First-principles data

Crystal, Symmetry, Case, Functional, Remark, Result
NiTiSi, "P-62m, no. 189", "(10-10) surface plane, 5.2 Å film", BEEF-vdW, doubtful: it includes the strain energy of another functional's geometry, surface energy per unit area 2.64 J/m^2
AuGaSe2, P42/m, "P substituting for Se, 1 in 16", AM05, doubtful: it includes the strain energy of another functional's geometry, energy of substitution 1.83 eV